Simulation summary

1. interstitial O in amorphous In-Ga-Zn oxide (In:Ga:Zn = 3:2:1), at a site where it rests at charge 0 as a peroxide ion, with O bonded to In at 2.14 Å, In at 2.14 Å, and O bonded to Zn at 1.96 Å, In at 2.24 Å, Zn at 2.30 Å: HISS (remark: a learned potential made the glass; not checked against measurements, and a related check on crystals missed; a single hole may be bound too weakly; one site in one model) (0/-) CTL below the CBM 1.47 eV, (-/2-) CTL below the CBM 1.53 eV, acceptor ionization energy (0/-) 1.91 eV, (-/2-) CTL above the VBM 1.85 eV